Calculated properties

At the DFT (PBEsol) level, RuIr₃Co (No. 12) shows a K0 of 338 GPa.
According to r2SCAN+rVV10, a Ni_Ga center in β-GaSe (No. 194) (1/16 substitution) has a net μ_spin per cell of 1 μB and a maximum site-projected spin moment of 0.809 μB.
According to r2SCAN meta-GGA, the (001) face of CdHfF₆ (No. 225) (thickness t = 12.6 Å) has an electron affinity χ of 4.0 eV.
At the PET-OMAD-S (machine-learned potential) level, Cd2Si2As3P (C2) shows a G_VRH of 32.90 GPa, a VRH-averaged elastic modulus E of 85.14 GPa, a largest normal-mode wavenumber at the simulation cell's Brillouin-zone center of 448.2 cm⁻¹, an enthalpy of mixing ΔH_mix from the I4̄2d end members CdSiP₂ and CdSiAs₂ of 1.725 meV atom⁻¹, a Voigt-Reuss-Hill Poisson ratio ν_VRH of 0.294 and a speed of sound (longitudinal, polycrystalline) of 4.823 km/s.
At the optB88-vdW level, a neutral Srᵢ center in Sr₃Rh₂Zn (No. 167) (24-atom supercell, referenced to the pure elements) (remark: doubtful: it includes the strain energy of another functional's geometry) shows a defect formation enthalpy ΔHf of 1.6 eV.
According to DFT-LDA, BaSr₄Zn (No. 123) has a volume per atom of 39 Å³/atom.
At the r2SCAN meta-GGA level, a neutral Te vacancy (next to 3 Ba and 3 La) in Ba4La3YTe8 (R-3m) (32-atom cell) shows a mean outward relaxation of the nearest neighbours around the defect of -0.041 Å and a largest atomic shift in the host crystal of 0.077 Å.
According to DFT (PBEsol), a Cd_Cu center in CsUCuS₃ (No. 63) (with 25% cadmium) has a mean density of states in a window of roughly ±0.4 eV centred on EF of 1.021 states/eV per atom, a spin polarisation near the Fermi level of 97.31 %, a net μ_spin per cell of 9 μB and a maximum site-projected spin moment of 1.923 μB.
According to rVV10, an atomically thin sheet of AsNbO₄ (No. 2) (N = 2 layers) has an ionization potential (IP) of 6.3 eV.
At the r2SCAN meta-GGA level, a neutral V_Sr center in SrPd₂Au₄ (No. 139) (simulation box of 28 atoms) shows a mean outward relaxation of the nearest neighbours around the defect of -0.044 Å and a largest atomic shift in the host crystal of 0.255 Å.
At the SCAN level, Fe₁₂CoNiPt₂ (No. 139) (remark: doubtful: it includes the strain energy of another functional's geometry) shows a ΔHf of -0.2 eV/atom.
According to HSE06 hybrid DFT, a Sn_Cr center in L12 CrPt₃ (No. 221) (1/8 substitution) has a mean density of states in a window of roughly ±0.4 eV centred on EF of 0.723 states/eV per atom, a spin polarisation near the Fermi level of 30.42 % and a maximum site-projected spin moment of 3.532 μB.
At the MACE-MPA-0 (machine-learned potential) level, a C_N center in pyrite-type GeN₂ (1/16 substitution) shows a substitutional energy of 0.6 eV.
According to DFT-LDA, TiIr₂RhAl₄ (No. 166) (remark: not the ground state) has a magnetization M of 0.1 μ_B/atom.
According to r2SCAN meta-GGA, a thin (111)-oriented layer of Fr₂WBr₆ (~12 Å thick, indexed on the ordered crystal's axes, outermost Br replaced by I) has a work function Φ of 4.2 eV.
At the PET-OMat-S+D3(BJ) (machine-learned potential) level, Te₂As₂S (No. 166) shows a volume per atom of 25 Å³/atom.